Calculated properties

clean W(110), WF6 adsorbed on a full inhibitor layer of aniline (bound by aniline → C6H6N* + ½ H2; 2.7 per nm²), less one molecule per cell,, 1.48 nm² cell; r²SCAN+rVV10; shortest distance from the molecule's F to the surface's W 2.06 Å; precursor W height above the top non-hydrogen atom of the undisturbed layer 0.1 Å; net molecular charge in the adsorbed state (Bader partitioning) -1.90 e